Calculated properties

With r2SCAN, we obtain for interstitial C in MgSi23 in Pm-3n (remark: with the framework broken) an E_b of one added C atom of -2.44 eV. Calculations on K₂Zn₃S₄(123) in Ibam with r²SCAN+rVV10 yield a γ_surf of 0.5 J/m². Calculations on CsAuSe2 in P4/mbm with r2SCAN yield a formation energy of -0.7 eV per atom. With a hydrogen-like model (on r²SCAN's band mass), we obtain for Caᵢ in Ba₃Sr₄O₇ in Immm (remark: a hydrogen-like estimate) a donor level below the CBM (DD-RSH-CAM) of 0.01 eV and a DD-RSH-CAM depth of the defect's deepest level from the nearer band edge of 0.02 eV.